Simulation summary

[r²SCAN] orthorhombic PtSiSb (Pbca): bulk modulus = 135 GPa
[r²SCAN] orthorhombic Tb2Ni3B6 (Cmmm): bulk modulus = 197 GPa
[r²SCAN] orthorhombic ScFeGe2 (Pbam): bulk modulus = 106 GPa
[r²SCAN] rhombohedral Sc3Ni8Au (R3m): bulk modulus = 164 GPa
[r²SCAN+U] cubic MnSc2O4 (Fd-3m): bulk modulus = 157 GPa
[r²SCAN] tetragonal MnRhAl2 (I4/mmm): bulk modulus = 142 GPa
[r²SCAN+rVV10] monoclinic Mo9NiSi6 (Cm): bulk modulus = 250 GPa
[r²SCAN] trigonal Ti2SnO6 (P-31m): bulk modulus = 222 GPa
[r²SCAN+U] orthorhombic Mg2Ni3O5 (Immm): bulk modulus = 193 GPa
[GGA-PBEsol] orthorhombic CaBi2 (Cmcm): bulk modulus = 44 GPa
[r²SCAN] calcite-type GaBO3 (R-3c): bulk modulus = 215 GPa
[r²SCAN+U] tetragonal TiV2O6 (P42/mnm): bulk modulus = 254 GPa
[r²SCAN+rVV10] orthorhombic RbAgHfSe3 (Cmcm): bulk modulus = 38 GPa
[r²SCAN+rVV10] rhombohedral RbMg4P3 (R-3m): bulk modulus = 45 GPa
[r²SCAN] CoNi (R-3m): bulk modulus = 224 GPa
[r²SCAN] tetragonal ErFe8Al4 (I4/mmm): bulk modulus = 121 GPa
[r²SCAN] trigonal LiLuTeS (P3m1): bulk modulus = 43 GPa
[r²SCAN] natisite-type Na2TiGeO5: bulk modulus = 94 GPa
[r²SCAN+rVV10] monoclinic Ag2Ga2SeS3 (C2): bulk modulus = 67 GPa
[r²SCAN] Ca2LaSbO6 (P21/c): bulk modulus = 131 GPa
[r²SCAN] trigonal BaMn2Bi2 (P-3m1): bulk modulus = 38 GPa
[r²SCAN+rVV10] trigonal CaMg5Sb4 (P-3m1): bulk modulus = 46 GPa
[r²SCAN] FeB-type zirconium monosilicide: bulk modulus = 149 GPa
[r²SCAN+rVV10] tetragonal Ru2Al3 (I4/mmm): bulk modulus = 199 GPa
[r²SCAN] Pd13Te2 (C2/m): bulk modulus = 165 GPa
[r²SCAN] cubic Ni3Ga7 (Im-3m): bulk modulus = 118 GPa
[r²SCAN+rVV10] cubic BiIrSe (P213): bulk modulus = 135 GPa
[r²SCAN] tetragonal MnRh4 (I4/m): bulk modulus = 229 GPa
[r²SCAN+rVV10] Sc2CoCuSn2 (Pmc21): bulk modulus = 93 GPa
[r²SCAN] hexagonal Pd2SbTe (P-6m2): bulk modulus = 109 GPa
[r²SCAN] orthorhombic Cu2SiTeSe2 (Imm2): bulk modulus = 67 GPa
[r²SCAN] orthorhombic Sc5Si2S2 (Cmce): bulk modulus = 94 GPa